According to SCAN+rVV10, a Ni substitutional on Cr (site 3 of 4) in TlCr₃Se₅ (P1̄, #2) (1/12 substitution) has a density of states N(E) averaged over approximately E_F ± 0.4 eV of 0.169 states/eV per atom, a spin polarisation in the vicinity of the Fermi level of 84.90 %, a total spin magnetic moment of the cell of 34 Bohr magnetons and a maximum local spin moment of 3.092 Bohr magnetons.

According to PBEsol, a neutral Mg monovacancy (site 2 of 5) in CaMg₁₄Hf (P4/mmm, #123) (32-atom host supercell) has a density of states N(E) averaged over approximately E_F ± 0.4 eV of 0.596 states/eV per atom.

At the HSE06 level, a neutral P monovacancy (site 2 of 6) in In₃AlNP₃ (R3m, #160) (48-atom host supercell) shows a computed energy gap between occupied and unoccupied states of 0.000 eV.

At the BEEF-vdW level, Ti₂W₁₀Al₃Cu (Fmm2, #42) shows a density of states N(E) averaged over approximately E_F ± 0.4 eV of 0.805 states/eV per atom.

At the LDA level, neutral Cu on the Al site (next to 8 Al, 1 Mo and 3 Ta) in TaMoCuAl₈ (Cm, #8) (33 atoms per supercell, pure elements as reference) (remark: doubtful: it includes the strain energy of another functional's geometry) shows an E_form of 0.55 eV.

At the N12 level, the (100) face of Ag₂Zn₈Ga (C2/m, #12) (13.4 Å slab) (remark: doubtful: it includes the strain energy of another functional's geometry) shows a surface energy per unit area of 1.08 J/m2.

According to r²SCAN+rVV10, the (010) face of NaO (Immm, #71) (19.4 Å slab) has a computed band gap of 1.93 eV.

At the HISS level, NbNiSn (P6₃/mmc, #194) shows a density of states N(E) averaged over approximately E_F ± 0.4 eV of 0.408 states/eV per atom.